Simulation summary

| Crystal | Case | Method | Remark | Initial-state O 1s core-level shift (CLS) from the mean O binding energy in the defect-free film [eV] | Initial-state O 1s core-level shift (CLS) from the same atom's binding energy in the pristine structure [eV] |
|---|---|---|---|---|---|
| low-density amorphous InGaZnO₄ (4.75 g/cm³) | O atom (bonded to 1 In, 1 Ga and 1 Zn; 2.00 Å from the defect) at interstitial H (charge +1; as a hydroxyl; nearest metals In at 2.6 Å, In at 2.6 Å, Zn at 2.8 Å, In at 2.8 Å and Zn at 3.0 Å) | r²SCAN | not checked against measurements; a learned potential made the glass; without the cell's charged background, about 0.2 eV higher per unit of positive charge; with the core hole its sign may differ | -0.16 | 0.32 |